Simulation summary

Compound, Symmetry, Method, Result
NaTlWS4, P2_1/m, r2SCAN+rVV10, m*_DOS (electrons) 1.4 m_e; 300 K effective density of conduction-band states N_C 4.1e+19 cm⁻³; energy distance from the lowest conduction band to the next 0.20 eV; hole effective mass 1.5 m_e; valence-band density-of-states effective mass 3.9 m_e; N_V (300 K) 1.9e+20 cm⁻³
NaCaBiO3, C2/c, r2SCAN meta-GGA, m*_DOS (electrons) 1.2 m_e; 300 K effective density of conduction-band states N_C 3.5e+19 cm⁻³; energy distance from the lowest conduction band to the next 0.50 eV; hole effective mass 1.6 m_e; valence-band density-of-states effective mass 3.0 m_e; N_V (300 K) 1.3e+20 cm⁻³
Rb2Ce2Fe4O9, Cmmm, r2SCAN+U, m*_DOS (electrons) 2.8 m_e; 300 K effective density of conduction-band states N_C 1.2e+20 cm⁻³; separation between the lowest conduction band and the next one of the same spin 0.37 eV; valence-band density-of-states effective mass 25 m_e; N_V (300 K) 3.1e+21 cm⁻³; valence-band separation E_v1 − E_v2 within the VBM spin channel 0.00 eV
Cs2CdFe3F12, C2/m, r2SCAN+U, m*_DOS (electrons) 39 m_e; 300 K effective density of conduction-band states N_C 6.1e+21 cm⁻³; separation between the lowest conduction band and the next one of the same spin 0.00 eV; energy distance to the bottom of the conduction band of opposite spin 0.01 eV; hole effective mass 29 m_e; valence-band density-of-states effective mass 13 m_e
ammonium dithiocarbamate, Pca2_1, r2SCAN+rVV10, m*_DOS (electrons) 2.1 m_e; 300 K effective density of conduction-band states N_C 7.4e+19 cm⁻³; energy distance from the lowest conduction band to the next 0.11 eV; hole effective mass 2.9 m_e; valence-band density-of-states effective mass 4.8 m_e; N_V (300 K) 2.6e+20 cm⁻³
K4BiSc3O8, R-3m, r2SCAN meta-GGA, m*_DOS (electrons) 1.6 m_e; 300 K effective density of conduction-band states N_C 5.1e+19 cm⁻³; energy distance from the lowest conduction band to the next 0.00 eV; hole effective mass 1.7 m_e; valence-band density-of-states effective mass 7.5 m_e; N_V (300 K) 5.2e+20 cm⁻³
perovskite InCrO3, -, r2SCAN+U, m*_DOS (electrons) 0.35 m_e; 300 K effective density of conduction-band states N_C 5.3e+18 cm⁻³; separation between the lowest conduction band and the next one of the same spin 0.97 eV; hole effective mass 3.5 m_e; valence-band density-of-states effective mass 3.9 m_e; N_V (300 K) 1.9e+20 cm⁻³
RbAlCrF6, Imma, r2SCAN+U, m*_DOS (electrons) 2.8 m_e; 300 K effective density of conduction-band states N_C 1.2e+20 cm⁻³; separation between the lowest conduction band and the next one of the same spin 0.46 eV; energy distance to the bottom of the conduction band of opposite spin 1.04 eV; valence-band density-of-states effective mass 21 m_e; N_V (300 K) 2.3e+21 cm⁻³
Ag2ScInS4, I-4, r2SCAN meta-GGA, m*_DOS (electrons) 0.41 m_e; 300 K effective density of conduction-band states N_C 6.5e+18 cm⁻³; energy distance from the lowest conduction band to the next 0.77 eV; hole effective mass 3.2 m_e; valence-band density-of-states effective mass 6.7 m_e; N_V (300 K) 4.3e+20 cm⁻³
Na2PuSe3, C2/m, r2SCAN+rVV10, m*_DOS (electrons) 9.2 m_e; 300 K effective density of conduction-band states N_C 7e+20 cm⁻³; separation between the lowest conduction band and the next one of the same spin 0.00 eV; hole effective mass 2.1 m_e; valence-band density-of-states effective mass 4.0 m_e; N_V (300 K) 2e+20 cm⁻³
sodium yttrium pyrophosphate, P2_1, r2SCAN meta-GGA, m*_DOS (electrons) 0.55 m_e; 300 K effective density of conduction-band states N_C 1e+19 cm⁻³; energy distance from the lowest conduction band to the next 0.75 eV; hole effective mass 5.7 m_e; valence-band density-of-states effective mass 9.2 m_e; N_V (300 K) 7e+20 cm⁻³
AgCdRhF6, P42nm, r2SCAN meta-GGA, m*_DOS (electrons) 1.7 m_e; 300 K effective density of conduction-band states N_C 5.4e+19 cm⁻³; energy distance from the lowest conduction band to the next 0.00 eV; hole effective mass 10 m_e; valence-band density-of-states effective mass 15 m_e; N_V (300 K) 1.5e+21 cm⁻³